Computed values

wz-AlN:Zn,Ti with 8.33% Zn and 8.33% Ti as percentages of all cation sites ((0001) film at +3% biaxial strain, one quasi-random Al40Zn4Ti4N48 cell) was studied in r²SCAN+rVV10 (remark: this method missed its lab check), where its high-frequency dielectric constant perpendicular to the c axis equals 4.79 and its ε∞,∥ equals 5.16. Within r²SCAN, wz-AlN:Ca,Si with 8.33% Ca and 8.33% Si as percentages of all cation sites ((0001) film at +3% biaxial strain, one quasi-random Al40Ca4Si4N48 cell) (remark: the same calculation in r2SCAN+rVV10 missed its lab check) is found to have a high-frequency dielectric constant perpendicular to the c axis of 4.42 and an ε∞,∥ of 4.53. Within PBEsol, wz-AlN:B,La with 12.5% B and 12.5% La as percentages of all cation sites (stress-free, one quasi-random Al36B6La6N48 cell) (remark: the same calculation in r2SCAN+rVV10 missed its lab check) is found to have a high-frequency dielectric constant perpendicular to the c axis of 5.54 and an ε∞,∥ of 5.66. wurtzite Al₀.₇₅Sc₀.₂₅N carrying Be on the cation sublattice at 2.08% site occupancy and O on the anion sublattice at 2.08% site occupancy (stress-free, one quasi-random Al35Sc12BeN47O cell) was studied in HSE06 (remark: the same calculation in r2SCAN+rVV10 missed its lab check), where its high-frequency dielectric constant perpendicular to the c axis equals 4.55 and its ε∞,∥ equals 4.77. wz-Al₀.₇₅Sc₀.₂₅N with O impurities on 12.5% of anion lattice sites, compensated by vacancies on 4.17% of cation lattice sites (stress-free, one quasi-random Al34Sc12N42O6 cell) was studied in LDA (remark: the same calculation in r2SCAN+rVV10 missed its lab check), where its high-frequency dielectric constant perpendicular to the c axis equals 4.88 and its ε∞,∥ equals 5.06. wurtzite Al0.67Sc0.33N with Y on 16.7% of the cation sites ((0001) film at 0% biaxial strain, one quasi-random Al24Sc16Y8N48 cell) was studied in r²SCAN (remark: the same calculation in r2SCAN+rVV10 missed its lab check), where its high-frequency dielectric constant perpendicular to the c axis equals 5.38 and its ε∞,∥ equals 5.57. wurtzite GaN with Y on 33.3% of the cation sites ((0001) film at +1% biaxial strain, one quasi-random Ga32Y16N48 cell) was studied in r²SCAN+rVV10 (remark: this method missed its lab check), where its high-frequency dielectric constant perpendicular to the c axis equals 6.07 and its ε∞,∥ equals 6.06. Within HSE06, wurtzite Al0.67Sc0.33N with Be on 6.25% of the cation sites and compensating vacancies on 2.08% of the N sites (stress-free, one quasi-random Al29Sc16Be3N47 cell) (remark: the same calculation in r2SCAN+rVV10 missed its lab check) is found to have a high-frequency dielectric constant perpendicular to the c axis of 4.75 and an ε∞,∥ of 4.98. wurtzite Al₀.₇₅Sc₀.₂₅N carrying Si on the cation sublattice at 2.08% site occupancy and C on the anion sublattice at 2.08% site occupancy (stress-free, one quasi-random Al35Sc12SiCN47 cell) was studied in r²SCAN (remark: the same calculation in r2SCAN+rVV10 missed its lab check), where its high-frequency dielectric constant perpendicular to the c axis equals 4.83 and its ε∞,∥ equals 5.07. Within PBEsol, wurtzite GaN with 18.8% Mg on the cation sublattice compensated by V_N on 6.25% of N sites (stress-free, one quasi-random Ga39Mg9N45 cell) (remark: the same calculation in r2SCAN+rVV10 missed its lab check) is found to have a high-frequency dielectric constant perpendicular to the c axis of 6.51 and an ε∞,∥ of 6.66. B4-type AlN with 16.7% of its cation sites occupied by Sc, columnar dopant ordering along the c axis (stress-free, Al40Sc8N48 cell) was studied in r²SCAN (remark: the same calculation in r2SCAN+rVV10 missed its lab check), where its high-frequency dielectric constant perpendicular to the c axis equals 4.59 and its ε∞,∥ equals 4.77. wurtzite AlN with Mg on 12.5% of the cation sites and Ti on 12.5% of the cation sites (stress-free, one quasi-random Al36Mg6Ti6N48 cell) was studied in r²SCAN (remark: the same calculation in r2SCAN+rVV10 missed its lab check), where its high-frequency dielectric constant perpendicular to the c axis equals 4.75 and its ε∞,∥ equals 5.08. wurtzite ZnO with Li on 8.33% of the cation sites and Al on 8.33% of the cation sites (stress-free, one quasi-random Zn40Li4Al4O48 cell) was studied in r²SCAN (remark: the same calculation in r2SCAN+rVV10 missed its lab check), where its high-frequency dielectric constant perpendicular to the c axis equals 3.98 and its ε∞,∥ equals 4.04. Within r²SCAN+rVV10, AlN (wurtzite), Sb content 4.17% of cation sites (stress-free, one quasi-random Al46Sb2N48 cell) (remark: this method missed its lab check) is found to have a high-frequency dielectric constant perpendicular to the c axis of 4.54 and an ε∞,∥ of 4.72. Within r²SCAN, wz-GaN:Zn,Ti with 16.7% Zn and 16.7% Ti as percentages of all cation sites ((0001) film at +2% biaxial strain, one quasi-random Ga32Zn8Ti8N48 cell) (remark: the same calculation in r2SCAN+rVV10 missed its lab check) is found to have a high-frequency dielectric constant perpendicular to the c axis of 6.25 and an ε∞,∥ of 6.43. Within PBEsol, wz-GaN:Ca,Zr with 8.33% Ca and 8.33% Zr as percentages of all cation sites ((0001) film at 0% biaxial strain, one quasi-random Ga40Ca4Zr4N48 cell) (remark: the same calculation in r2SCAN+rVV10 missed its lab check) is found to have a high-frequency dielectric constant perpendicular to the c axis of 6.26 and an ε∞,∥ of 6.46.